| Compound | Method | Result |
|---|---|---|
| Pd supported on Rh-covered Pt(111) under an external strain of +2% | RPBE with the computational hydrogen electrode | overpotential of oxygen reduction 0.814 V |
| −1.3% strained Ni<sub>3</sub>Pd/Ni(111) surface | RPBE with the computational hydrogen electrode | overpotential of oxygen reduction 1.20 V |
| Rh3Ru/Ru(0001) | RPBE with the computational hydrogen electrode | overpotential of oxygen reduction 1.35 V; overpotential of hydrogen evolution 0.21 V |
| platinum (111) | RPBE with the computational hydrogen electrode | overpotential of oxygen reduction 0.524 V |
| Rh<sub>3</sub>Ag/Ir/Ru(0001) (ε = +2%) | RPBE with the computational hydrogen electrode | overpotential of oxygen reduction 1.26 V |
| +1% strained Pd<sub>3</sub>Au/Ir(111) surface | RPBE with the computational hydrogen electrode | overpotential of oxygen reduction 0.565 V |
| Pt<sub>3</sub>Ag/Co/Rh(111) (ε = −1%) | RPBE with the computational hydrogen electrode | overpotential of oxygen reduction 0.467 V; overpotential of hydrogen evolution 0.18 V |
| Rh supported on Ir-covered Ru(0001) under an external strain of +1.1% | RPBE with the computational hydrogen electrode | overpotential of oxygen reduction 1.19 V; overpotential of hydrogen evolution 0.32 V |
| Pt supported on Pd-covered Ir(111) under an external strain of −1.8% | RPBE with the computational hydrogen electrode | overpotential of oxygen reduction 0.409 V |
| iridium (111) | RPBE with the computational hydrogen electrode | overpotential of oxygen reduction 0.837 V; overpotential of hydrogen evolution 0.11 V |
| Pt/Ir/Pt(111) (ε = −1%) | RPBE with the computational hydrogen electrode | overpotential of oxygen reduction 0.586 V; overpotential of hydrogen evolution 0.10 V |
| Pd on Rh(111) | RPBE with the computational hydrogen electrode | overpotential of oxygen reduction 0.617 V |